DFT results

Task: estimate the r²SCAN result for a Zn atom (bonded to 4 O; 3.86 Å from the defect) at interstitial H (charge -1; as a hydroxyl; nearest metals Zn at 2.4 Å, Zn at 2.5 Å, Zn at 2.7 Å, Zn at 2.8 Å and In at 2.8 Å) in amorphous In-Zn oxide (In:Zn = 1:5) (remark: such values missed their lab check; a learned potential made the glass; it may ionize in a larger cell; metals trap two of the electrons, and in HSE06 such forms are almost never as stable as charge +1; includes a lasting rearrangement of the glass).
Answer: ⁶⁷Zn C_Q 18.9 MHz and EFG asymmetry parameter η 0.34

Task: estimate the LAK on r²SCAN geometries result for a Zn atom (bonded to 4 O and 1 H; to 4 O without the defect; 1.86 Å from the defect) at an O vacancy holding one H (charge -1; as H on metal; the missing O was bonded to 2 In and 2 Zn; nearest metals In at 1.4 Å, In at 2.3 Å, Zn at 2.4 Å, Zn at 3.1 Å and Zn at 3.1 Å) in amorphous In-Ga-Zn-O (In:Ga:Zn = 2:1:3) (remark: such values missed their lab check; a learned potential made the glass; it may ionize in a larger cell; metals trap two of the electrons, and in HSE06 such forms are almost never as stable as charge +1).
Answer: ⁶⁷Zn C_Q -18.5 MHz

Q: What does HSE06 on r²SCAN geometries give for a Zn atom (bonded to 5 O at 1.95 to 2.46 Å) in amorphous In-Zn oxide (In:Zn = 1:2) (defect-free, quenched sample 4) (remark: such values missed their lab check; a learned potential made the glass)?
A: The ⁶⁷Zn C_Q is -17.6 MHz.